Calculations on GdGe26Si26Bi in R3m with r²SCAN yield a largest atomic moment of 6.99 μB, a magnetisation of 0.00 T and a lead of parallel spins over the best other order of -1 meV per magnetic atom.

Calculations on MnCo4Ni5 in Cmmm with r²SCAN yield a largest atomic moment of 3.56 μB, a magnetisation of 1.56 T, a size of the spin polarisation at Fermi level of 56 % and a lead of parallel spins over the best other order of 61.3 meV per magnetic atom.